Simulation summary

crystal; space group; method; result; experiment
selenium oxybromide; I4̄; r2SCAN+D4; E_f -0.34 eV per atom; SeOBr2 (phase not stated): formation enthalpy -0.36275 eV/atom (298.15 K)
Ba3CoNb2O9; P-3m1; r2SCAN meta-GGA; theoretical energy gap 1.03 eV; -